| formula | symmetry | case | theory | remark | substitution energy [eV] |
|---|---|---|---|---|---|
| AlIn2GaO6 | #187 | tin at the indium position, substituted fraction x = 1/6 | DFT-r2SCAN | - | 1.64 |
| MnCl2 | C2/m | O substituting for Cl, 1 in 24 | DFT (LDA) | doubtful: it includes the strain energy of another functional's geometry | -0.31 |
| Sb4SeS5 | #11 | arsenic at the selenium position, substituted fraction x = 1/4 | DFT-PBEsol | - | 1.39 |
| β-MgCl2 | P-3m1 | Ag substituting for Mg, 1 in 9 | PBE+D3(BJ) | - | 5.05 |
| TiGeSi | F222 | Al substituting for Si, 1 in 12 | DFT-PBEsol | - | 0.40 |
| antifluorite Mg2Ge | #225 | antimony at the germanium position, substituted fraction x = 1/8 | DFT-PBE | - | 0.09 |
| FeCr2S4 | #141 | cobalt at the chromium position, substituted fraction x = 1/8 | DFT (LDA) | doubtful: it includes the strain energy of another functional's geometry | 0.48 |
| Nb2WMoS8 | #187 | bromine at the sulfur position (site 1 of 4), substituted fraction x = 1/24 | DFT-r2SCAN | doubtful: it includes the strain energy of another functional's geometry | -0.31 |
| ZrTiO4 | #12 | nitrogen at the oxygen position (site 1 of 4), substituted fraction x = 1/24 | SevenNet-l3i5 (machine-learned potential) | - | 4.71 |
| SnSi3C2Ge2 | #25 | antimony at the germanium position (2-fold site), ε_biaxial = +3%, strain plane (001) in the ordered-cell basis, doping level 1/8 | PET-MAD-S 1.6 (machine-learned potential) | - | 0.04 |
| Ti3CN2 | #164 | fluorine at the nitrogen position, substituted fraction x = 1/8 | SevenNet-l3i5 (machine-learned potential) | - | -0.44 |
| Ti4CN | #119 | boron at the nitrogen position, substituted fraction x = 1/5 | MACE-MPA-0 (machine-learned potential) | - | 3.10 |
| BAl3P2As2 | #156 | zinc at the boron position, substituted fraction x = 1/4 | DFT (LDA) | doubtful: it includes the strain energy of another functional's geometry | -0.87 |
| GaAlN2 | Pmc21 | Fe substituting for Ga, 1 in 8 | RPBE | doubtful: it includes the strain energy of another functional's geometry | 1.62 |
| TiSiO4 | F-43m | Al substituting for Si, 1 in 4 | DFT-PBEsol | - | 2.55 |
| rutile TiO2 | #136 | chlorine at the oxygen position, substituted fraction x = 1/16 | DFT-PBEsol | - | 3.02 |
| rhombohedral KNbO3 | #160 | tantalum at the niobium position, substituted fraction x = 1/7 | WC | doubtful: it includes the strain energy of another functional's geometry | -0.78 |
| InGa3As4 | #38 | zinc at the indium position, substituted fraction x = 1/4 | DFT-PBEsol | doubtful: it includes the strain energy of another functional's geometry | 0.33 |
| NbNiAl2 | #119 | tin at the aluminum position (site 1 of 2), substituted fraction x = 1/18 | DFT-PBE | - | 0.95 |
| Hf2GeSiO8 | I-4 | In substituting for Hf (site 1 of 2), 1 in 4 | MACE-MPA-0 (machine-learned potential) | - | 7.82 |
| In2GaP2Bi | #156 | germanium at the bismuth position, substituted fraction x = 1/4 | vdW-DF-cx | doubtful: it includes the strain energy of another functional's geometry | -0.28 |
| wurtzite CdS | #186 | silver at the cadmium position, substituted fraction x = 1/18 | DFT-r2SCAN | - | 2.40 |
| CaNiZnP2 | #119 | iron at the nickel position, substituted fraction x = 1/5 | DFT-PBEsol | - | 0.29 |
| RuNiSi4 | #123 | platinum at the ruthenium position, substituted fraction x = 1/4 | vdW-DF-cx | doubtful: it includes the strain energy of another functional's geometry | -0.57 |